Computed values

With ωB97X-D3(BJ), we obtain for TaHI4 + BH3 → TaH2I3 + BH2I (gas-phase ligand exchange) a Ta-H distance (new bond in the first product) of 1.74 Å, a Ta-H Mayer bond order (new bond in the first product) of 0.97, a Hirshfeld charge on the Ta in the first product of 0.38 e, a B-I distance (new bond in the second product) of 2.10 Å, a B-I Mayer bond order (new bond in the second product) of 1.36 and a Hirshfeld charge on the B in the second product of 0.12 e. Calculations on the Zn_Al–H_i pair in 2H-AlN (N↑ − N↓ equivalent to 1 μB at q = +1 and 0 μB at q = 0) with r2SCAN + one-dimensional multiphonon theory with HSE06 coupling (remark: one charge would lose its carrier to a band; other routes probably dominate; such values missed their lab check badly, and real capture can be far faster) yield a direct multiphonon capture cross-section at 300 K (hole capture at charge 0) of 9.9e-21 cm².